Formula, Space group, Theory, Remark, Mixing energy relative to RbCaCl₃ and RbCdCl₃ in the Pm3̄m structure [meV/atom]
Rb₄Ca₃CdCl₁₂, #229, SevenNet-l3i5+D3(BJ) (machine-learned potential), doubtful: the cell and its end members may not have kept one structure, 1.978